Computed values

surface reaction cyclo[C(CHCH)CCHCHCHCH](ads) → cyclo[C(CCH)CCHCHCHCH](ads) + H(ads) on Ru(10-15) by rev-vdW-DF2 (remark: not checked against measurements) -> reaction energy (each species adsorbed separately) -0.40 eV
H transfer from adsorbed cyclo[CH<sub>2</sub>CH<sub>2</sub>CH<sub>2</sub>CH<sub>2</sub>CH<sub>2</sub>] to the Si-terminated IrSi(011) surface (indexed with b < a < c) to form adsorbed cyclo[CH<sub>2</sub>CH<sub>2</sub>CH<sub>2</sub>CH<sub>2</sub>CH] by optB88-vdW//rev-vdW-DF2 (remark: not checked against measurements) -> reaction energy (each species adsorbed separately) -0.34 eV
NbB2 in P6/mmm, Ru on Nb's site by r2SCAN meta-GGA -> Bader charge of Ru 0.07 e, magnetic moment of Ru 0.0 μB, relaxation volume 0.5 Å³, shortest Ru-B distance 2.17 Å
the gas-phase dissociative electron attachment e⁻ + CF3C≡CF → CF3CC + F⁻, parent molecule: tetrafluoropropyne by B2GP-PLYP-D3(BJ)//ωB97X-D3(BJ) (remark: not checked against measurements) -> thermochemical threshold energy at 0 K 2.35 eV
gas-phase reaction HfEt(OMe)3 → HfEt(OMe)2 + OMe by a collision-limit estimate on PBE0-D3(BJ) (remark: not checked against measurements) -> log10 of an upper bound on the high-pressure rate constant in s⁻¹ (200 °C) -34.5, log10 of an upper bound on the high-pressure rate constant in s⁻¹ (300 °C) -25.0, log10 of an upper bound on the high-pressure rate constant in s⁻¹ (400 °C) -18.3
pristine molybdenum (110) substrate, C atom (in C2H5S; bonded to 3 H and C) of the adsorbed product of the step EtSH → SEt* + H* (EtSH dissociates at a bond to H), adsorbed at a surface density of 0.89 × 10¹⁴ per cm² by r²SCAN+rVV10 (remark: the product may have lower forms) -> bond length C-H 1.09 Å, bond length C-C 1.51 Å, height above the adsorbate-free surface's top heavy atom 3.9 Å
formation of [VO(C<sub>6</sub>H<sub>5</sub>O<sub>2</sub>)(OH)<sub>2</sub>] and H<sub>2</sub>O from [VO(OH)<sub>3</sub>] and C<sub>6</sub>H<sub>6</sub>O<sub>2</sub> in aqueous solution, ligand, in any protonation state: catecholate by ωB97M-V/C-PCM//B3LYP-D4 with no outer waters (remark: not checked against measurements, and ωB97M-V/SMD's mean absolute error on binding constants is 8.1 log units) -> log10 of the equilibrium constant at 25 °C -1.9
cobalt (Co) in P6<sub>3</sub>/mmc, unsupported (0001) film with a thickness of 1.78 nm, made, 9 monolayers by RPBE on rescaled PBEsol geometries -> largest atomic magnetic moment 1.76 μB, lowest atomic magnetic moment (negative if opposed to the largest) 1.65 μB, net sum of the atomic magnetic moments (per 9-atom cell) 15.23 μB
rutile SnO2 in P42/mnm, N on O's site next to Nb on Sn's site, charge 0, atom: Nb with 1 N at 1.86 Å and 5 O at 2.02 to 2.19 Å, part of the defect by r2SCAN meta-GGA -> Bader charge of Nb (ground state) 2.75 e
Si–N bond cleavage in Si(NHSiH<sub>3</sub>)(OSiH<sub>3</sub>)(OH)-NHSiH<sub>3</sub> (silicon oxynitride cluster model) via acid hydrolysis with H<sub>3</sub>O⁺ in water, 3 additional explicit H₂O, etchant at 1 mol L⁻¹, associative reaction path by PBE0-D3(BJ)/SMD//B3LYP-D4 (remark: this method missed its lab check; in ωB97M-V/SMD it lies below a neighboring minimum, so is no barrier from that side) -> Gibbs energy of the second transition state relative to the separated reactants (H transfer, 25 °C) 36.9 kJ/mol, Gibbs energy of the third transition state relative to the separated reactants (H transfer, 25 °C) 44.0 kJ/mol
2H-WS<sub>2</sub> (monolayer, free-standing), defect: CH_S by rev-vdW-DF2 -> most stable charge with Fermi level in mid gap -1 e
reaction Ti(CH3NCH2)(N(CH3)2)2(Cp)* → Ti(N(CH3)2)2(Cp)* + CH3NCH2* on Al-terminated Al3Ti(110) by RPBE//rev-vdW-DF2 -> activation barrier from the adsorbed reactant 0.57 eV
rock salt Ga0.75Sc0.25N with Lu on 8.33% of the cation sites, stress-free, one quasi-random Ga32Sc12Lu4N48 cell by r²SCAN+rVV10 -> volume per cation site 20.45 Å³
the aqueous cleavage of the Si-O bond of SiF3-OB(OH)2 (a cluster model of borosilicate glass) by water, 3 further explicit waters, in pure water, associative path by LC-ωPBE-D3(BJ)/SMD//B3LYP-D4 (remark: this method missed its lab check) -> Gibbs energy barrier at 25 °C (largest rise from the reactants or any minimum reached first) 30.9 kJ/mol, log10 of the Eyring rate per bond in s⁻¹ (25 °C, in pure water) 7.4
substitutional Co at the Rh site of the Σ5 (310)[001] symmetric tilt grain boundary in CsCl-type RhAl, Γ = 1/0.84 atoms/nm² by RPBE (remark: not checked against measurements) -> Rice-Wang change in the work of separation per solute atom (negative if embrittling) (solute at its most stable site on either fracture surface) 0.01 eV
reaction Al(EtCp)Cl* → Al(EtCp)* + Cl* on Al/Ni-terminated NiAl(110) by harmonic transition-state theory on rev-vdW-DF2 (remark: this method missed its lab check on barriers) -> log10 of the forward rate constant in s⁻¹ (200 °C) 10.9, log10 of the forward rate constant in s⁻¹ (300 °C) 11.1, log10 of the forward rate constant in s⁻¹ (400 °C) 11.3, log10 of the backward rate constant in s⁻¹ (300 °C, per site at unit coverages) 11.8
solid Sb2Cl10 (SMILES [Cl][Sb-]1([Cl])([Cl])([Cl])[Cl+][Sb-]([Cl])([Cl])([Cl])([Cl])[Cl+]1), molecular crystal, SG P21/c, 4 f.u./primitive cell by rev-vdW-DF2 -> density 3.030 g/cm³, lattice constant along the unique axis 11.818 Å, lowest optical phonon wavenumber at Γ 19 cm-1
amorphous Ta<sub>2</sub>O<sub>5</sub> surface with an OH density of 4.7 nm⁻², H2O adsorbed on a full inhibitor layer of butanethiol (bound by BuSH + OH* → C4H9S* + H2O; 3.1 per nm²), 1.27 nm² slab cell, gas phase at 10 Pa by transition-state theory on ωB97M-V//r²SCAN+rVV10 (remark: r2SCAN+rVV10 missed its lab check on layers' densities and losses; one patch of a glass that a learned potential made; the slab has a lower form) -> log10 of the equilibrium fractional coverage by the intact molecule, ignoring reactions (250 °C) -4.2
W at the Σ5 (310)[001] symmetric tilt grain boundary in fcc Rh, substituting on the most open Rh site, one solute atom per 0.91 nm² by r2SCAN meta-GGA (remark: this method missed its lab check) -> segregation energy from a substitutional site in bulk Rh (negative if bound) 0.47 eV
Ni substituting for Si at the Σ3 (111)[1-10] symmetric tilt boundary in fluorite NiSi<sub>2</sub>, Γ = 1/0.88 nm⁻² (antisite atoms) by r2SCAN meta-GGA (remark: not checked against measurements) -> segregation energy from a substitutional site in bulk NiSi2 (negative if bound) (most stable site) 1.56 eV
reaction MnH(CO)<sub>2</sub>(g) → MnH(CO)(g) + CO(g) by r²SCAN-D4//ωB97X-D3(BJ) (remark: not checked against measurements; a ground state's spin is unsure) -> bond dissociation energy at 0 K 0.89 eV
CHF<sub>3</sub> adsorbate on a hydroxylated monoclinic ZrO<sub>2</sub>(-111) surface with a bridging OH coverage of 4.5 per nm², molecular adsorption, coverage 0.75 nm⁻² by ωB97M-V//r²SCAN+rVV10 (remark: not checked against measurements) -> adsorption energy (negative if bound) -0.63 eV
α-cristobalite SiO2(101) with 4.9 single silanols per nm², etch step (*O)3Ge(OH) + HF(g) + H2O(g) → (*O)3GeF + H2O(g) + H2O(g) (HF replacing OH, with H2O as the proton's relay; Ge in place of the reacting Si atom), 1.63 nm² cell by HSE06-D3(BJ)//r²SCAN+rVV10 with a CCSD(T) cluster correction (remark: not checked against measurements) -> co-adsorption energy of both molecules before reaction (negative if bound) -1.15 eV, reaction energy (from the separated reactants to the separated products) -0.08 eV, reaction energy (from the separated reactants to the adsorbed products, before desorption) -1.09 eV, desorption energy of both gaseous products 1.00 eV
amorphous InGaZnO4, In atom (bonded to 5 O; to 6 O without the defect; 3.62 Å from the defect) at interstitial H (charge -1; as a hydroxyl; nearest metals Zn at 2.3 Å, In at 2.4 Å, Zn at 2.4 Å, Zn at 2.5 Å and Zn at 2.8 Å) by LAK on r²SCAN geometries (remark: such values missed their lab check, which had only other elements; a learned potential made the glass; it may ionize in a larger cell; metals trap two of the electrons, and in HSE06 such forms are almost never as stable as charge +1; includes a lasting rearrangement of the glass) -> quadrupole coupling C_Q of ¹¹⁵In -188 MHz
gas-phase ion-pair formation e⁻ + MePO3H2 → PO(OH)2⁻ + CH3⁺ + e⁻, parent molecule: methylphosphonic acid by CCSD(T)//ωB97X-D3(BJ) (remark: not checked against measurements) -> thermochemical threshold energy at 0 K 11.38 eV
Au3Cd in Pm-3m, (111) top surface, current in that plane and perpendicular to [10-1], single crystal with fully diffuse surfaces by r²SCAN + a Boltzmann size-effect model (remark: not checked against measurements; its bulk resistivity comes from a calculation that missed its lab check) -> thin-film resistivity at 295 K (5 nm thick) 14.1 μΩ cm, thin-film resistivity at 295 K (10 nm thick) 10.3 μΩ cm, thin-film resistivity at 295 K (20 nm thick) 8.25 μΩ cm
perovskite-structured CaTiO<sub>3</sub>, (001) thin film at a biaxial misfit strain of 0%, Pnma symmetry, a ≤ b in pseudocubic notation by GGA-PBEsol (remark: the same calculation in PBEsol on the r2SCAN+rVV10 structure missed its lab check) -> optical permittivity along a 6.28, optical permittivity along b 6.28, optical permittivity along c 6.28
gas-phase reaction IrCp(chd) → IrCp + chd, chd: 1,3-cyclohexadiene by ωB97M(2)//PBE0-D3(BJ) (remark: not checked against measurements) -> bond dissociation enthalpy at 298 K 499.6 kJ/mol
polar Pca2₁ ZrO<sub>2</sub> with cation-site fractions of 6.25% Al and 6.25% Ta, stress-free, one SQS (Zr<sub>28</sub>Al<sub>2</sub>Ta<sub>2</sub>O<sub>64</sub>), homogeneous switching, polar layers become spacers and spacers become polar by r2SCAN meta-GGA (remark: the same calculation in r2SCAN+rVV10 missed its lab check; another path to the same state is lower; real films switch at far lower fields) -> intrinsic coercive field from the path's steepest slope (forward) 7.1 MV/cm, intrinsic coercive field from the path's steepest slope (backward) 6.5 MV/cm
step MoCl<sub>4</sub>* + H* → MoCl<sub>3</sub>* + HCl* on Mo<sub>3</sub>Si(110) with Si termination by harmonic transition-state theory on r²SCAN+rVV10//rev-vdW-DF2 (remark: the same calculation in rev-vdW-DF2 missed its lab check on barriers; the saddle is only one stage's, and another may be higher; DFT didn't follow the whole path) -> log10 of the forward rate constant in s⁻¹ (200 °C, per site at unit coverages) 4.0, log10 of the forward rate constant in s⁻¹ (300 °C, per site at unit coverages) 5.7, log10 of the forward rate constant in s⁻¹ (400 °C, per site at unit coverages) 7.0, log10 of the backward rate constant in s⁻¹ (300 °C, per site at unit coverages) 7.6
amorphous Ga-Zn-O with Ga:Zn = 1:1, Zn atom (bonded to 4 O; 3.12 Å from the defect) at an O vacancy holding two H (charge 0; as two H on metals; the missing O was bonded to 2 Ga and 1 Zn; nearest metals Ga at 1.8 Å, Zn at 1.9 Å, Ga at 2.2 Å, Zn at 3.2 Å and Ga at 3.2 Å) by r2SCAN meta-GGA (remark: such values missed their lab check; a learned potential made the glass; the sign means little, as η is near 1) -> quadrupole coupling C_Q of ⁶⁷Zn 22.1 MHz, field-gradient asymmetry η 0.99
HZO (HfZrO<sub>4</sub>) in Pc, Al<sub>Hf</sub>–C<sub>O</sub> pair, ordered alloy, lowest-energy configuration for each charge state by DD-r²SCAN (remark: not checked against measurements) -> lowest principal value of the elastic dipole (positive if it expands the crystal) (charge +3, Fermi level at the valence band top) 1.2 eV, middle principal value of the elastic dipole (positive if it expands the crystal) (charge +3, Fermi level at the valence band top) 6.2 eV, highest principal value of the elastic dipole (positive if it expands the crystal) (charge +3, Fermi level at the valence band top) 10.0 eV